First-principles data

RPBE gives adsorbed F2 on bare Co(0001) (coverage 1.19 per nm², reacted: split into 2 × F (on Co), 1 F-F bond opened) a shortest F-Co bond length between adsorbate and surface of 2.05 angstrom.